Relaxed structures from a DFT study of these cases:
- bis(acetylacetonato)dioxomolybdenum adsorbed on a full inhibitor layer of acetylacetone (enol) (bound by Hacac → C5H7O2* + ½ H2; 2.7 per nm²) on bare W(110)
- the reaction MoO2(acac)2 → MoO(acac)2* + O* (MoO2(acac)2 = bis(acetylacetonato)dioxomolybdenum) at a full inhibitor layer of acetylacetone (enol) (bound by Hacac → C5H7O2* + ½ H2; 2.7 per nm²) on bare W(110)
- the reaction MoO2(acac)2 → C10H13MoO6* + H* (by C-H scission; MoO2(acac)2 = bis(acetylacetonato)dioxomolybdenum) at a full inhibitor layer of acetylacetone (enol) (bound by Hacac → C5H7O2* + ½ H2; 2.7 per nm²) on bare W(110)
- bis(acetylacetonato)dioxomolybdenum adsorbed on a full inhibitor layer of acetylacetone (enol) (bound by Hacac → C5H7O2* + ½ H2; 2.7 per nm²), less one molecule per cell, on bare W(110)
- the reaction MoO2(acac)2 → C10H13MoO6* + H* (by C-H scission; MoO2(acac)2 = bis(acetylacetonato)dioxomolybdenum) at a full inhibitor layer of acetylacetone (enol) (bound by Hacac → C5H7O2* + ½ H2; 2.7 per nm²), less one molecule per cell, on bare W(110)

They can include metastable forms and reference structures, such as a clean host or a free molecule. Learned potentials proposed many of the starting structures, and made any amorphous part.

A slab (C25H35MoO12W84), relaxed in r2SCAN+rVV10 with the first 42 atoms held:
157
Lattice="12.9382 0 0 -5.9863 11.47 0 0 0 27.5" pbc="T T F"
W 3.862 0.273 6
W 11.586 0.819 6
W 6.373 1.365 6
W 1.159 1.912 6
W 8.883 2.458 6
W 3.669 3.004 6
W -1.545 3.55 6
W 6.179 4.096 6
W 0.965 4.643 6
W 8.69 5.189 6
W 3.476 5.735 6
W -1.738 6.281 6
W 5.986 6.827 6
W 0.772 7.374 6
W 8.497 7.92 6
W 3.283 8.466 6
W -1.931 9.012 6
W 5.793 9.558 6
W 0.579 10.104 6
W -4.635 10.651 6
W 3.09 11.197 6
W 0 0 8.235
W 7.724 0.546 8.235
W 2.51 1.092 8.235
W 10.235 1.639 8.235
W 5.021 2.185 8.235
W -0.193 2.731 8.235
W 7.531 3.277 8.235
W 2.317 3.823 8.235
W 10.042 4.37 8.235
W 4.828 4.916 8.235
W -0.386 5.462 8.235
W 7.338 6.008 8.235
W 2.124 6.554 8.235
W -3.09 7.101 8.235
W 4.635 7.647 8.235
W -0.579 8.193 8.235
W 7.145 8.739 8.235
W 1.931 9.285 8.235
W -3.283 9.832 8.235
W 4.441 10.378 8.235
W -0.772 10.924 8.235
W 3.648 2.994 10.431
W 8.668 5.198 10.439
W 3.838 0.264 10.458
W 11.579 0.817 10.47
W 6.372 1.356 10.49
W 1.147 1.872 10.486
W 8.857 2.475 10.464
W -1.543 3.531 10.497
W 6.158 4.097 10.469
W 0.967 4.641 10.47
W 3.477 5.748 10.489
W -1.75 6.262 10.457
W 5.99 6.827 10.45
W 0.773 7.366 10.494
W 8.516 7.923 10.49
W 3.281 8.456 10.514
W -1.912 8.994 10.457
W 5.768 9.563 10.482
W 0.591 10.11 10.459
W -4.639 10.622 10.511
W 3.101 11.207 10.466
W 2.54 1.034 12.624
W 7.52 3.294 12.65
W 2.361 3.775 12.578
W 9.977 4.39 12.65
W 4.858 4.928 12.594
W -0.379 5.382 12.64
W 7.303 5.98 12.603
W -0.578 8.055 12.646
W 7.126 8.695 12.632
W 7.794 0.605 12.701
W 10.199 1.603 12.677
W 4.986 2.166 12.654
W -0.124 2.75 12.672
W -3.097 7.087 12.673
W 1.862 9.36 12.69
W -3.126 9.78 12.729
W 4.43 10.332 12.673
W -0.803 10.896 12.656
W 2.17 6.522 12.791
W 4.642 7.609 12.762
W 6.934 11.385 12.81
O 0.956 8.035 13.976
O 12.068 1.533 14.142
O 0.981 10.779 14.098
O 4.472 9.007 14.234
O 7.387 2.006 14.305
O -0.474 4.197 14.339
O -3.516 8.436 14.319
O -3.535 11.177 14.263
C 10.303 3.1 14.639
H 1.575 3.479 14.646
C -1.854 4.348 14.633
C 8.037 8.469 14.642
C 5.251 0.863 14.691
C 10.784 1.721 14.728
C 6.011 2.115 14.668
C 7.435 9.792 14.748
C -0.291 10.942 14.731
C -4.889 11.127 14.719
H 3.347 3.74 14.831
O 2.399 6.074 14.896
Mo 2.779 8.092 15.04
H 4.303 0.959 15.216
H 9.366 3.193 15.183
H 7.935 6.428 15.307
H 6.503 9.761 15.309
C 2.379 3.801 15.365
H 6.228 4.041 15.602
H -1.61 6.261 15.583
C 7.651 7.43 15.656
H -0.391 9.014 15.661
H 1.009 1.536 15.78
C 2.139 5.171 15.807
C -2.041 5.279 15.802
H 6.573 7.439 15.817
H 4.797 11.342 15.789
C 10.509 0.916 15.942
C 5.883 3.034 15.856
C -0.638 10.051 15.875
C 0.967 0.467 15.981
H 9.838 5.41 16.022
O 2.648 9.934 16.006
H -1.715 10.127 16.038
H 9.439 0.957 16.124
H 2.355 3.065 16.166
H 4.853 3.098 16.201
O 4.211 7.559 16.438
H 0.027 0.256 16.485
H 8.172 7.613 16.608
H 1.785 0.194 16.659
H 6.494 2.654 16.686
H -1.541 4.869 16.691
O 1.499 7.814 16.68
H 11.034 1.311 16.823
H -0.115 10.344 16.791
C 1.636 5.491 17.054
H 7.693 0.386 17.212
C 2.928 10.095 17.239
C 1.236 6.788 17.386
C 4.399 8.112 17.578
H 1.417 4.679 17.733
C 2.216 11.223 17.937
C 3.81 9.307 17.993
H 6.336 7.444 18.169
H -0.602 7.34 18.292
H 8.889 0.351 18.538
H 5.042 6.298 18.48
C 5.301 7.358 18.509
C 0.404 7.045 18.605
H 1.467 10.802 18.615
H 3.996 9.623 19.012
H 0.328 6.167 19.244
H 0.827 7.88 19.167
H 5.239 7.729 19.531

A slab (C25H35MoO12W84, net moment 0.9 μB), relaxed in r2SCAN+rVV10 with the first 42 atoms held:
157
Lattice="12.9382 0 0 -5.9863 11.47 0 0 0 27.5" pbc="T T F"
W 3.862 0.273 6
W 11.586 0.819 6
W 6.373 1.365 6
W 1.159 1.912 6
W 8.883 2.458 6
W 3.669 3.004 6
W -1.545 3.55 6
W 6.179 4.096 6
W 0.965 4.643 6
W 8.69 5.189 6
W 3.476 5.735 6
W -1.738 6.281 6
W 5.986 6.827 6
W 0.772 7.374 6
W 8.497 7.92 6
W 3.283 8.466 6
W -1.931 9.012 6
W 5.793 9.558 6
W 0.579 10.104 6
W -4.635 10.651 6
W 3.09 11.197 6
W 0 0 8.235
W 7.724 0.546 8.235
W 2.51 1.092 8.235
W 10.235 1.639 8.235
W 5.021 2.185 8.235
W -0.193 2.731 8.235
W 7.531 3.277 8.235
W 2.317 3.823 8.235
W 10.042 4.37 8.235
W 4.828 4.916 8.235
W -0.386 5.462 8.235
W 7.338 6.008 8.235
W 2.124 6.554 8.235
W -3.09 7.101 8.235
W 4.635 7.647 8.235
W -0.579 8.193 8.235
W 7.145 8.739 8.235
W 1.931 9.285 8.235
W -3.283 9.832 8.235
W 4.441 10.378 8.235
W -0.772 10.924 8.235
W 3.648 2.994 10.432
W 8.668 5.198 10.438
W 3.838 0.264 10.457
W 11.578 0.817 10.47
W 6.372 1.355 10.49
W 1.145 1.872 10.487
W 8.857 2.474 10.464
W -1.544 3.531 10.497
W 6.158 4.096 10.468
W 0.967 4.641 10.471
W 3.476 5.746 10.488
W -1.75 6.261 10.456
W 5.989 6.824 10.451
W 0.776 7.366 10.494
W 8.516 7.922 10.489
W 3.28 8.453 10.51
W -1.912 8.993 10.457
W 5.768 9.563 10.478
W 0.592 10.112 10.462
W -4.64 10.621 10.513
W 3.102 11.207 10.468
W 2.54 1.036 12.623
W 7.521 3.296 12.648
W 2.361 3.773 12.582
W 4.859 4.934 12.596
W -0.38 5.386 12.637
W 7.302 5.98 12.604
W -0.577 8.054 12.639
W 7.121 8.695 12.632
W 7.794 0.603 12.701
W 10.198 1.602 12.678
W 4.986 2.168 12.655
W -0.127 2.75 12.674
W 9.976 4.387 12.652
W -3.098 7.086 12.672
W 4.639 7.619 12.748
W 1.867 9.358 12.688
W -3.127 9.781 12.727
W 4.434 10.329 12.672
W -0.808 10.898 12.656
W 2.178 6.514 12.799
W 6.931 11.382 12.812
O 0.958 8.046 13.976
O 12.065 1.532 14.146
O 0.992 10.777 14.105
O 4.463 8.978 14.241
O 7.386 2.008 14.303
O -0.476 4.201 14.339
O -3.518 8.434 14.317
O -3.536 11.176 14.262
C 10.302 3.1 14.644
H 1.577 3.477 14.644
C -1.856 4.348 14.636
C 8.035 8.467 14.641
C 5.254 0.859 14.688
C 10.78 1.719 14.729
C 6.009 2.115 14.667
C 7.432 9.791 14.745
C -0.287 10.939 14.727
C -4.89 11.128 14.717
H 3.346 3.773 14.81
O 2.323 6.079 14.902
Mo 2.744 8.102 15.09
H 4.305 0.954 15.213
H 9.363 3.194 15.185
H 7.932 6.429 15.317
H 6.502 9.76 15.308
C 2.382 3.806 15.361
H 6.225 4.038 15.605
H -1.611 6.262 15.584
C 7.65 7.433 15.66
H -0.414 9.01 15.657
H 1.012 1.535 15.782
C 2.124 5.166 15.817
C -2.042 5.28 15.805
H 6.572 7.444 15.822
H 4.784 11.332 15.776
C 10.497 0.906 15.937
C 5.882 3.03 15.857
C -0.642 10.051 15.872
C 0.966 0.465 15.98
H 9.837 5.413 16.024
H -1.717 10.143 16.038
H 9.426 0.947 16.112
O 2.628 9.933 16.054
H 2.384 3.061 16.153
H 4.85 3.092 16.201
H 0.024 0.257 16.482
O 4.182 7.588 16.469
H 8.171 7.622 16.611
H 1.782 0.189 16.66
H 6.493 2.649 16.687
H -1.543 4.87 16.694
O 1.444 7.796 16.72
H 11.017 1.292 16.824
H -0.112 10.334 16.787
C 1.662 5.475 17.083
H 7.686 0.402 17.24
C 2.911 10.106 17.286
C 1.233 6.761 17.428
C 4.378 8.127 17.615
H 1.486 4.657 17.768
C 3.789 9.318 18.041
C 2.203 11.243 17.972
H 6.313 7.428 18.169
H -0.58 7.306 18.386
H 5.007 6.306 18.513
C 5.284 7.361 18.531
H 8.877 0.372 18.569
H 1.448 10.831 18.65
C 0.427 6.988 18.671
H 3.982 9.633 19.059
H 0.872 7.803 19.247
H 0.356 6.094 19.287
H 5.248 7.738 19.552

A slab (C25H35MoO12W84), relaxed in r2SCAN+rVV10 with the first 42 atoms held:
157
Lattice="12.9382 0 0 -5.9863 11.47 0 0 0 27.5" pbc="T T F"
W 3.862 0.273 6
W 11.586 0.819 6
W 6.373 1.365 6
W 1.159 1.912 6
W 8.883 2.458 6
W 3.669 3.004 6
W -1.545 3.55 6
W 6.179 4.096 6
W 0.965 4.643 6
W 8.69 5.189 6
W 3.476 5.735 6
W -1.738 6.281 6
W 5.986 6.827 6
W 0.772 7.374 6
W 8.497 7.92 6
W 3.283 8.466 6
W -1.931 9.012 6
W 5.793 9.558 6
W 0.579 10.104 6
W -4.635 10.651 6
W 3.09 11.197 6
W 0 0 8.235
W 7.724 0.546 8.235
W 2.51 1.092 8.235
W 10.235 1.639 8.235
W 5.021 2.185 8.235
W -0.193 2.731 8.235
W 7.531 3.277 8.235
W 2.317 3.823 8.235
W 10.042 4.37 8.235
W 4.828 4.916 8.235
W -0.386 5.462 8.235
W 7.338 6.008 8.235
W 2.124 6.554 8.235
W -3.09 7.101 8.235
W 4.635 7.647 8.235
W -0.579 8.193 8.235
W 7.145 8.739 8.235
W 1.931 9.285 8.235
W -3.283 9.832 8.235
W 4.441 10.378 8.235
W -0.772 10.924 8.235
W 3.845 0.266 10.443
W 11.592 0.831 10.446
W 3.652 2.99 10.447
W 8.669 5.198 10.437
W -1.92 8.991 10.443
W 6.376 1.343 10.489
W 1.148 1.894 10.512
W 8.858 2.464 10.455
W -1.539 3.537 10.493
W 6.159 4.067 10.469
W 0.97 4.642 10.492
W 3.486 5.727 10.518
W -1.751 6.258 10.466
W 5.99 6.812 10.464
W 0.767 7.378 10.454
W 8.515 7.933 10.481
W 3.272 8.454 10.491
W 5.773 9.562 10.464
W 0.593 10.108 10.478
W -4.643 10.634 10.524
W 3.097 11.195 10.471
W 2.575 1.038 12.634
W 7.556 3.292 12.616
W 7.368 5.993 12.569
W -0.557 8.142 12.568
W 4.438 10.403 12.588
W -0.812 10.862 12.624
W 7.8 0.563 12.718
W 10.185 1.611 12.665
W 4.994 2.114 12.699
W -0.207 2.782 12.704
W 2.323 3.758 12.735
W 9.962 4.372 12.66
W 4.849 4.843 12.653
W -0.37 5.473 12.651
W 2.057 6.511 12.71
W -3.124 7.089 12.67
W 7.087 8.716 12.663
W 1.88 9.256 12.717
W -3.153 9.796 12.711
W 4.695 7.638 12.769
W 6.891 11.379 12.816
H 1.532 2.309 13.64
O 3.609 9.175 13.967
O 11.966 1.519 14.174
O 7.289 1.989 14.232
O 4.967 6.173 14.194
O -0.647 4.212 14.301
O -3.488 8.455 14.307
O 1.382 10.731 14.295
O -3.552 11.175 14.26
C 5.364 0.61 14.722
C 10.664 1.67 14.743
C 5.924 1.966 14.689
C 10.189 3.042 14.724
C -2.019 4.307 14.675
O 2.366 6.161 14.681
C 8.075 8.472 14.665
C 0.008 10.77 14.663
C -4.911 11.13 14.712
H 3.216 3.857 14.787
C 7.448 9.776 14.777
C 2.157 3.952 15.126
H 4.409 0.562 15.239
H 9.232 3.122 15.233
Mo 3.812 7.446 15.206
H 8.074 6.426 15.294
H -0.049 8.754 15.395
H 6.532 9.736 15.357
C 1.905 5.241 15.555
H -1.813 6.235 15.607
H 4.637 11.195 15.642
H 6.062 3.855 15.693
C 7.76 7.405 15.675
C -0.361 9.758 15.705
H 1.208 1.502 15.804
H 1.817 3.141 15.75
C -2.188 5.236 15.846
C 10.316 0.75 15.863
C 5.758 2.827 15.908
H 6.696 7.357 15.882
H -1.441 9.755 15.862
C 0.948 0.461 15.977
H 9.232 0.739 15.991
H 9.698 5.313 16.118
H 4.711 2.849 16.218
H -0.07 0.434 16.357
O 4.883 8.732 16.375
O 2.246 7.989 16.48
O 4.249 6.041 16.648
H 8.303 7.593 16.612
H 0.151 9.99 16.648
H 1.623 0.052 16.741
H 6.359 2.439 16.742
H -1.633 4.853 16.711
C 1.32 5.786 16.707
H 10.777 1.073 16.806
C 1.483 7.12 17.073
H 0.781 5.127 17.374
C 5.109 8.637 17.641
H 6.474 10.261 17.805
C 4.603 6.227 17.857
H -0.085 8.247 17.981
H 4.809 10.665 18.192
H 5.407 4.322 18.34
C 0.768 7.636 18.287
C 5.574 9.894 18.303
C 4.976 7.469 18.386
H 3.676 4.47 18.599
C 4.628 4.995 18.707
H 0.397 6.823 18.909
H 1.436 8.274 18.868
H 5.235 7.511 19.434
H 5.784 9.743 19.36
H 4.815 5.22 19.755

A slab (C25H35MoO12W84, net moment 1.4 μB), relaxed in r2SCAN+rVV10 with the first 42 atoms held:
157
Lattice="12.9382 0 0 -5.9863 11.47 0 0 0 27.5" pbc="T T F"
W 3.862 0.273 6
W 11.586 0.819 6
W 6.373 1.365 6
W 1.159 1.912 6
W 8.883 2.458 6
W 3.669 3.004 6
W -1.545 3.55 6
W 6.179 4.096 6
W 0.965 4.643 6
W 8.69 5.189 6
W 3.476 5.735 6
W -1.738 6.281 6
W 5.986 6.827 6
W 0.772 7.374 6
W 8.497 7.92 6
W 3.283 8.466 6
W -1.931 9.012 6
W 5.793 9.558 6
W 0.579 10.104 6
W -4.635 10.651 6
W 3.09 11.197 6
W 0 0 8.235
W 7.724 0.546 8.235
W 2.51 1.092 8.235
W 10.235 1.639 8.235
W 5.021 2.185 8.235
W -0.193 2.731 8.235
W 7.531 3.277 8.235
W 2.317 3.823 8.235
W 10.042 4.37 8.235
W 4.828 4.916 8.235
W -0.386 5.462 8.235
W 7.338 6.008 8.235
W 2.124 6.554 8.235
W -3.09 7.101 8.235
W 4.635 7.647 8.235
W -0.579 8.193 8.235
W 7.145 8.739 8.235
W 1.931 9.285 8.235
W -3.283 9.832 8.235
W 4.441 10.378 8.235
W -0.772 10.924 8.235
W 3.85 0.263 10.444
W 11.591 0.836 10.447
W 3.65 2.975 10.426
W 8.672 5.203 10.433
W -1.919 8.987 10.444
W 6.377 1.344 10.489
W 1.151 1.894 10.515
W 8.855 2.472 10.457
W -1.538 3.543 10.498
W 6.161 4.081 10.489
W 0.969 4.642 10.491
W 3.481 5.724 10.504
W -1.754 6.258 10.475
W 6.002 6.814 10.476
W 0.77 7.372 10.457
W 8.507 7.915 10.499
W 3.268 8.457 10.473
W 5.771 9.567 10.456
W 0.595 10.11 10.476
W -4.64 10.634 10.518
W 3.096 11.199 10.467
W 2.584 1.037 12.633
W 7.564 3.309 12.619
W 4.813 4.811 12.598
W -0.536 8.136 12.571
W 4.437 10.403 12.577
W -0.802 10.855 12.626
W 7.815 0.56 12.718
W 10.188 1.618 12.665
W 4.997 2.108 12.71
W -0.207 2.784 12.7
W 2.328 3.76 12.747
W 9.944 4.389 12.661
W -0.358 5.472 12.662
W 7.259 6.02 12.71
W 2.089 6.469 12.71
W -3.147 7.089 12.666
W 4.661 7.681 12.745
W 7.102 8.776 12.659
W 1.901 9.235 12.709
W -3.143 9.799 12.705
W 6.901 11.388 12.837
H 1.537 2.307 13.645
O 5.512 6.177 13.973
O 3.612 9.125 13.957
O 11.975 1.519 14.173
O 7.27 1.98 14.207
O -0.637 4.212 14.301
O -3.467 8.468 14.296
O 1.391 10.716 14.273
O -3.513 11.186 14.265
C 5.374 0.577 14.731
C 10.676 1.673 14.746
C 5.915 1.94 14.696
C 10.198 3.044 14.724
C -2.012 4.313 14.673
O 2.565 6.206 14.695
C 8.099 8.487 14.66
C 7.468 9.805 14.749
C 0.025 10.743 14.666
C -4.869 11.153 14.714
H 3.244 3.819 14.856
C 2.172 4.003 15.091
H 4.418 0.519 15.246
H 9.244 3.121 15.24
Mo 4.092 7.44 15.231
H 8.242 6.488 15.386
H 0.029 8.726 15.403
H 6.567 9.765 15.352
C 2.038 5.316 15.551
H -1.806 6.232 15.628
H 4.649 11.19 15.633
H 1.731 3.235 15.711
H 6.055 3.825 15.71
C 7.842 7.452 15.718
C -0.311 9.722 15.712
H 1.279 1.509 15.831
C 10.329 0.745 15.861
C 5.768 2.792 15.923
C -2.156 5.223 15.863
H 6.786 7.321 15.919
H -1.39 9.687 15.875
C 0.997 0.47 15.989
H 9.246 0.735 15.995
H 9.741 5.277 16.178
H 4.729 2.798 16.258
H -0.023 0.452 16.366
O 5.123 8.759 16.428
O 2.55 8.012 16.536
O 4.549 5.991 16.606
H 1.663 0.041 16.749
H 6.391 2.403 16.741
H -1.561 4.835 16.7
C 1.516 5.854 16.73
H 8.353 7.728 16.651
H 0.196 9.974 16.651
H 10.796 1.059 16.805
C 1.762 7.171 17.125
H 0.972 5.203 17.4
C 5.339 8.615 17.685
C 4.885 6.174 17.827
H 6.695 10.229 17.965
H 0.339 8.411 18.112
H 5.685 4.267 18.324
H 5.011 10.633 18.261
C 5.235 7.408 18.382
C 1.117 7.69 18.376
C 5.765 9.856 18.403
H 3.947 4.406 18.529
C 4.892 4.936 18.668
H 0.659 6.891 18.956
H 1.857 8.215 18.982
H 5.476 7.425 19.436
H 5.915 9.684 19.467
H 5.045 5.155 19.723
